Compound & Space group & Case & Theory & Remark & Result \\
\hline
electron-induced dipolar dissociation of gaseous S(NH$_2$)$_2$ into H$_2$NS⁺ and NH$_2$⁻ & - & - & ωB97M-V//ωB97X-D3(BJ) & not checked against measurements & thermodynamic threshold energy at 0 K 10.54 eV \\
tetragonal (P42/nmc) HfO2 with Si on 6.25% of the cation sites, with the dopants filling adjacent cation planes in turn, normal to the polar phase's b axis & - & stress-free, Hf30Si2O64 cell & r²SCAN & not checked against measurements; the tetragonal cell has distorted in this method & calculated electronic band gap (counting any defect levels) 5.14 eV \\
gaseous (3-aminopropyl)triethoxysilane (APTES) & - & C atom (bonded to 2 H, C and Si), free molecule & HSE06 ΔSCF on r2SCAN+rVV10 geometries & - & E$_B$(C 1s) (E$_{vac}$ = 0, calibrated to one experimental line) 289.51 eV; C 1s XPS peak shift in binding energy, referenced to C with 4 bonded H neighbours in CH$_4$ vapour -1.33 eV \\
C54 TiSi$_2$ (032) twin boundary & - & with a the shortest axis and c the longest & PBEsol + Landauer transport & the same calculation in r2SCAN missed its lab check on pure metals' clean boundaries; its magnetic state is unsure & area-normalized resistance 1.77 fΩ m²; average reflection probability R 52.2 %; Landauer–Büttiker conductance per unit area 0.2945 ×10¹⁵ S/m² \\
tetragonal (P42/nmc) HfO$_2$:Al with Al at a cation-site fraction of 12.5% and compensating V_O at an O-site fraction of 3.12% & - & no applied stress, one SQS realization with cell contents Hf$_{28}$Al$_4$O$_{62}$ & r2SCAN+rVV10 & not checked against measurements; the tetragonal cell is distorted, and is tetragonal only on average & VRH bulk modulus 197 GPa; polycrystalline shear modulus in the Hill approximation 79 GPa \\
chlorine substituting for oxygen in amorphous indium gallium zinc oxide (In:Ga:Zn = 1:3:6) & - & site: O, original neighbors: In 2.12 Å, Zn 2.15 Å, In 2.29 Å, In 2.41 Å & r²SCAN & a learned potential made the glass; not checked against measurements; one site in one model; includes a lasting rearrangement of the glass & V_O filling energy per ½Cl$_2$ (charge 0 vacant, +1 occupied, ε$_F$ at the CBM, negative if energy is released) -2.91 eV; V_O filling energy per ½Cl$_2$ (charge +2 vacant, +1 occupied, ε$_F$ at the CBM, negative if energy is released) -2.49 eV \\
CO2 adsorbed on Ir(111) precovered with 5.8 O per nm² & - & 1.03 nm² cell & RPBE//rev-vdW-DF2 & the same calculation in rev-vdW-DF2 missed its lab check on clean surfaces & adsorption energy E$_{ads}$ (negative = bound) 0.15 eV; E$_{ads}$ − E$_{ads}$(clean surface), positive if weaker 0.04 eV \\
N$_2$ interstitial in amorphous InGaZnO$_4$ with a low mass density of 4.75 g cm⁻³ & - & void-adjacent site, q = 0 geometry: N$_2$ molecule, no metal bond on one N, d(N–Zn) = 2.30 Å for the other, E$_F$ = E$_{CBM}$, referenced to gas-phase N$_2$ & HISS & a learned potential made the glass; not checked against measurements; without dispersion; one site in one model & E$_f$ (q = 0) -0.17 eV \\
Cl_Si at the (114)[1-10] symmetric tilt grain boundary in C11b MoSi$_2$ & - & most open Si substitutional site, solute coverage 1/0.81 nm⁻² & r²SCAN & not checked against measurements & ΔE$_{seg}$ from a substitutional site in bulk MoSi$_2$ (negative = attractive) -2.07 eV \\
methylated amorphous SiO2 (a model of SiOCH), with 2.8 Si-CH3 and 1.4 OH per nm² & - & reaction O-H* + Mo(PhEt)2 → O-Mo(PhEt)(PhEt·H)* (Mo(PhEt)2 = bis(ethylbenzene)molybdenum), 1.45 nm² cell, gas at 10 Pa & transition-state theory on ωB97M-V//r2SCAN+rVV10 & r2SCAN+rVV10 missed its lab check on sticking probabilities; a lower path may exist; one patch of a glass that a learned potential made; the saddle may be that of another motion; the slab may have a lower form & Arrhenius activation energy for reaction from the adsorbed state (250 °C) 1.69 eV; log10 of the rate constant from the adsorbed state in s⁻¹ at 250 °C -3.4; log10(k$_{rev}$/s⁻¹) at 250 °C 1.7; log10 of the gross forward rate per site in s⁻¹ at 250 °C, not corrected for the reverse reaction -9.3 \\
dissociative electron ionisation of isolated CuCl(PF$_3$) (products: CuCl, PF$_3$⁺, 2 e⁻) & - & - & r2SCAN-D4//ωB97X-D3(BJ) & not checked against measurements & thermodynamic threshold energy at 0 K 13.00 eV \\
Br in place of one Si atom in the top plane of the Si-terminated MnP-type RhSi(011) surface & - & axis convention b < a < c & RPBE on rescaled rev-vdW-DF2 geometries & the same calculation in rev-vdW-DF2 missed its lab check on pure metals & Br-for-Si substitutional energy with μ(Br) = E(HBr, gas) − ½E(H$_2$, gas) and μ(Si) = E(solid Si) per atom 0.81 eV \\
reaction AlCpI2* → AlI2* + (Cp)* on Al-terminated γ-TiAl(110) & - & - & RPBE//rev-vdW-DF2 & no saddle was found on the path & maximum energy along the proposed reaction path, relative to the adsorbed reactant 0.39 eV; maximum energy along the proposed reaction path, relative to the gas-phase reactant -0.18 eV \\
aqueous Ge-O scission with F⁻ as the etching species (GeCl(OH)$_2$-OGeH$_3$ cluster for GeO$_2$) & - & associative attack at 1 molar etchant, with 3 more water molecules included explicitly & ωB97M-V/SMD//B3LYP-D4 & this method missed its lab check & Gibbs energy ΔG at 25 °C of the third intermediate (an adduct) referenced to infinitely separated reactants 15.5 kJ/mol; ΔG‡ of TS4 (Ge–O bond scission) measured from the separated reactants at 25 °C 27.0 kJ/mol; product-complex free energy at 25 °C, referenced to the free reactants -7.3 kJ/mol \\
Al-for-Hf substitution in the W(110)/a-HfO$_2$/W(110) stack (excess O: 6.2 nm⁻²) & - & N = 8.8×10¹³ cm⁻², a-HfO$_2$ site coordinated to 7 O, 3.1 Å from the electrode's outermost plane at interface 1 & LAK & one site in one model; includes a wider rearrangement of the stack; not checked against measurements & E$_{form}$ at the electrode's E$_F$, chemical potentials from fcc Al and hcp Hf 1.07 eV \\
P63mc ZnO containing 2.6×10²¹ cm⁻³ of Ti_Zn substitutional defects (6.25% of Zn sites) & - & neutral dopants in a periodic supercell, undoped r2SCAN lattice parameters, without SOC & LAK on r2SCAN geometries & the same calculation in HSE06 missed its lab check; dopant states pin the Fermi level, so the carrier count is an estimate & increase in the optical gap ΔE$_g$,opt (undoped host, rigid bands, equal electron density) 1.837 eV; optical mass m$_{opt}$ of the unperturbed host bands filled to the same electron concentration 0.558 m0; unscreened intraband plasma energy ħω_p of the dopant-free host with the Fermi level rigidly shifted to the same electron density 2.39 eV \\
B replacing Si at the coincidence-lattice interface between Si-terminated CoSi$_2$(111) and N-terminated TaN(0001) in the WC structure & - & solute substitution for Si at a distance of 2.7 Å from the interface plane, one solute per 0.86 nm², 7:12 surface-cell coincidence, 10.9° rotation, strain on TaN -2.2% and -2.2% & r²SCAN & not checked against measurements; an idealized interface, with no sites tried inside the TaN; a lower structure may exist; the clean interface may be only metastable & ΔE$_{seg}$ from a substitutional site in bulk CoSi$_2$ (negative = attractive) -0.79 eV \\
the gas-phase dissociative electron attachment e⁻ + GeMe4 → GeMe3 + CH3⁻ & - & - & r2SCAN-D4//ωB97X-D3(BJ) & not checked against measurements & thermodynamic threshold energy at 0 K 3.30 eV \\
fluorine substituting for oxygen in amorphous indium gallium zinc oxide (In:Ga:Zn = 10:1:1) & - & O site with O–In bonds of 2.07, 2.10 and 2.16 Å before defect formation, ε$_F$ at the CBM, μ = ½E(F$_2$) and ½E(O$_2$) & HSE & a learned potential made the glass; not checked against measurements; one site in one model; the ion has left its site, so it's more like an interstitial near a neutral vacancy & E$_f$ (q = -1) 0.75 eV \\
amorphous TiO$_2$ with 4.1 OH/nm² & - & reaction [C6H5N]H* + Ti(NMe2)4 → [C6H5N]Ti(NMe2)3* + HNMe2 (Ti(NMe2)4 = tetrakis(dimethylamido)titanium) at a full inhibitor layer of aniline (bound by aniline + OH* → C6H6N* + H2O; 2.7 per nm²), 1.46 nm² surface unit cell, gas-phase pressure of 10 Pa & transition-state theory on HSE06-D3(BJ)//r2SCAN+rVV10 & not checked against measurements; one patch of a glass that a learned potential made; with estimated vibrations & log₁₀ of the net reaction rate per surface site (s⁻¹) at 150 °C, side reactions ignored -7.7; log₁₀ of the net reaction rate per surface site (s⁻¹) at 250 °C, side reactions ignored -7.4; log₁₀ of the net reaction rate per surface site (s⁻¹) at 350 °C, side reactions ignored -7.3 \\
Al$_7$BN$_8$ & Cm & Mo at the Al position (Mo$_{Al}$), ordered alloy, Wyckoff position 4b, coordinated by 4 N at an average distance of 1.90 Å & HSE & - & shortest Mo–N bond length, q = 0 1.99 Å; Δr(Mo) from the lattice site, q = 0 0.22 Å; shortest Mo–N bond length, q = -1 2.03 Å; Δr(Mo) from the lattice site, q = -1 0.29 Å; shortest Mo–N bond length, q = -2 2.09 Å; Δr(Mo) from the lattice site, q = -2 0.33 Å \\
Ru adatom on free-standing 1H-MoS$_2$ monolayer with a MoS_6 vacancy, one Mo removed with all six nearest S & - & adsorbed state, 74-atom supercell of the sheet & HSE06+rVV10 on r2SCAN+rVV10 geometries & - & energy of the highest occupied state referenced to the atom-side vacuum level -6.04 eV; energy of the lowest unoccupied state referenced to the atom-side vacuum level -5.52 eV \\
structurally rearranged amorphous Si$_3$N$_4$ surface bearing NH$_2$ and NH groups & - & one impact of a neutral 15 eV Ar atom, incident along the normal, aimed at a point 0.1 Å from the highest Si atom, on a line that passes 0.60 Å from H 0.7 Å above the top and 0.66 Å from N at the top, slab at 0 K, depths below the host's highest atom, negative above it & r2SCAN molecular dynamics & the total energy wasn't well conserved; one trajectory, not a mean; a learned potential made the glass & net potential-energy increase ΔE$_p$ after 51.3 fs 5.68 eV; net potential-energy increase ΔE$_p$ after 76 fs 10.28 eV; net potential-energy increase ΔE$_p$ after 111.7 fs 8.02 eV; net potential-energy increase ΔE$_p$ after 134.9 fs 6.38 eV; net potential-energy increase ΔE$_p$ after 170.3 fs 5.75 eV; net potential-energy increase ΔE$_p$ after 186.9 fs 6.04 eV \\
zinc-blende AlP & F-43m & C on Al's site, charge +1, no free-carrier scattering & PBEsol (partly with r2SCAN force constants) + T-matrix and Boltzmann transport & the same calculation in r2SCAN missed its lab check on dopants that give free carriers; the defect's scattering is probably a little low & defect density required to reduce the lattice thermal conductivity by 10% at 300 K 1.5e+19 cm^-3; defect density required to reduce the lattice thermal conductivity by 50% at 300 K 2.6e+20 cm^-3 \\
a-SiOₓ with x = 1.75 and one extra Zn atom & - & ground-state site in each structural model, averaged over models & r2SCAN+rVV10 on r2SCAN geometries & not checked against measurements; the glass is a bond-switching model & (2+/0) defect level above the top of the valence band 1.04 eV \\
surface-fluorinated monoclinic ZrO$_2$(-111) (F coverage: 18.0 atoms/nm²) & - & reaction Zr* + 4 F* + 3 CH4(g) → Zr vacancy + ZrF(CH3)3(g) + 3 HF(g) at a top Zr atom (originally bonded to already come out onto the surface, 6.4 Å from its site, and has 6 F), on a reconstructed surface, cell area 1.33 nm² & HSE06-D3(BJ)//r2SCAN+rVV10 & r2SCAN+rVV10 missed its lab check on which materials etch; the surface has many rebuilt forms, and lower ones may exist; the surface is metastable, as it has a lower form & overall ΔE per removed atom 9.52 eV \\
amorphous In-Ga-Zn-O (In:Ga:Zn = 2:1:1) & - & In atom (bonded to 5 O at 2.05 to 2.48 Å), defect-free, melt-quenched sample 4 & r²SCAN & such values missed their lab check, which had only other elements; a learned potential made the glass & quadrupole coupling constant C_Q of ¹¹⁵In -297 MHz; η (EFG) 0.65 \\
gaseous Mo(cod)(CO)⁻ & - & doublet, anion of: carbonyl(1,5-cyclooctadiene)molybdenum & ωB97M-V//ωB97X-D3(BJ) & - & electronic energy of the S = 3/2 state relative to the S = 1/2 state 0.40 eV \\
zinc-blende gallium arsenide & F-43m & O at the As position (O$_{As}$), defect charge -1, O in a relaxed off-site position, scattering by free carriers excluded, 1e20 defects per cm³ & PBEsol (partly with r2SCAN force constants) + T-matrix and Boltzmann transport & the same calculation in r2SCAN missed its lab check on dopants that give free carriers; the defect's scattering is probably a little low; from a small supercell, whose images affect the defect strongly; rough, as an atom is too loosely held to be harmonic & lattice thermal conductivity at 300 K with a boundary scattering length of 20 nm 4.23 W/m-K; lattice thermal conductivity at 300 K with a boundary scattering length of 100 nm 7.12 W/m-K; lattice thermal conductivity at 300 K with a boundary scattering length of 1000 nm 9.54 W/m-K \\
Ta(NH$_3$)Cl(ads) → TaCl(ads) + NH$_3$(ads) on ε-TaN(10-11) (N termination) & - & - & RPBE//rev-vdW-DF2 & this method puts whole depositions too far uphill & reaction energy relative to isolated adsorbed species, without coadsorbate interactions -0.40 eV \\
MoHF$_2$⁺ formation from gas-phase MoHF$_3$ (e⁻ + MoHF$_3$ → MoHF$_2$⁺ + F + 2e⁻) & - & - & B2GP-PLYP-D3(BJ)//ωB97X-D3(BJ) & not checked against measurements & thermodynamic threshold energy at 0 K 14.18 eV \\
unpassivated a-Al$_2$O$_3$ slab without adsorbates & - & reaction aniline → NHPh* + H* (by N-H scission), A = 1.11 nm² per cell & HSE06-D3(BJ)//r2SCAN+rVV10 & r2SCAN+rVV10 missed its lab check on barriers; one patch of a glass that a learned potential made & reaction barrier from the adsorbed state 0.95 eV; E$_{TS}$ − E(separated reactants) -0.92 eV \\